Task: estimate the r²SCAN+rVV10 result for a freestanding (101)-oriented rutile GeO2 (P42/mnm) film 6 cation layers thick (double-sided adsorption, 6 H2O per side per (2×1) cell of 46 Å²) (remark: not checked against measurements).
Answer: energy relative to the bulk rutile (P42/mnm) phase and free H2O at 0 K -214.9 meV per cation